Simulation summary

## β-trisilicon tetranitride (P6$_{3}$/m, No. 176), arsenic at the nitrogen position, charge -3, spin 1/2, on the N site with 3 Si at a mean 1.74 Å, about C1 symmetry, nucleus: N with 3 Si at 1.70 to 1.82 Å, 4.11 Å from the atom with the most spin
hybrid DFT (HSE06) results
remark: this charge is never the stable one
¹⁴N isotropic hyperfine coupling constant: 17.9 MHz
¹⁴N anisotropic hyperfine constant b (A∥ = a + 2b): 2.24 MHz
C$_{Q}$(¹⁴N): -2.25 MHz
EFG asymmetry (V$_{xx}$ − V$_{yy}$)/V$_{zz}$: 0.07
Voronoi spin population of the atom: 0.051 electrons
PAW-sphere s spin population of the atom: 0.006 electrons